Formula  Space group  Functional  Remark  ω_max(Γ) [cm⁻¹]
K2HOCl  P21/m  DFT-PBEsol  without LO-TO splitting  3647